| crystal | space group | system | method | formation energy E_f [eV] |
|---|---|---|---|---|
| N3Nb2Ta | No. 187 | neutral tantalum-site vacancy, 24-atom cell, from the pure elements | DFT-r2SCAN | 4.0 |